Formula; Theory; Remark; Reaction threshold energy from thermochemistry at 0 K [eV]
gas-phase ion-pair formation e⁻ + Si(NMe2)(OEt) → Si(OEt)⁻ + NMe2⁺ (rearranged) + e⁻; B2GP-PLYP-D3(BJ)//ωB97X-D3(BJ); not checked against measurements; 9.31
gas-phase dissociative electron attachment e⁻ + CrO2(NEtMe)2 → CrO(NEtMe)2 + O⁻; PBE0-D3(BJ)//ωB97X-D3(BJ); "not checked against measurements; the double hybrid and the other functionals disagree"; 3.30
gas-phase dissociative ionization e⁻ + AsH(NMe2) → AsH + NMe2⁺ (rearranged) + 2 e⁻; PBE0-D3(BJ)//ωB97X-D3(BJ); not checked against measurements; 8.21
the gas-phase dissociative electron attachment e⁻ + Hf(allyl)(NMe2)3 → Hf(NMe2)3 + allyl⁻; ωB97M-V//ωB97X-D3(BJ); not checked against measurements; 2.59
the gas-phase dissociative ionization e⁻ + WI6 → WI5 + I⁺ + 2 e⁻; CCSD(T)//ωB97X-D3(BJ); "not checked against measurements; some of this molecule's thresholds have a large triples correction; includes a large, rough spin-orbit shift; the neutral has a lower form"; 10.79
gas-phase dissociative ionization e⁻ + CrCp(NH2) → Cr(NH2) + Cp⁺ + 2 e⁻; r²SCAN-D4//ωB97X-D3(BJ); not checked against measurements; 11.57
gas-phase dissociative ionization e⁻ + MnCp(CO)2(PF3) → Mn(CO)2(PF3)⁺ + Cp + 2 e⁻; r²SCAN-D4//ωB97X-D3(BJ); "not checked against measurements; the double hybrid and the other functionals disagree"; 12.14
gas-phase ion-pair formation e⁻ + Ti(OMe)4(AsH3) → Ti(OMe)4⁻ + AsH3⁺ + e⁻; B2GP-PLYP-D3(BJ)//ωB97X-D3(BJ); not checked against measurements; 9.65